Computed values

r²SCAN+rVV10 with HSE06 band edges run on Ag(111)–YF3(001) interface finished: φBn = 4.35 eV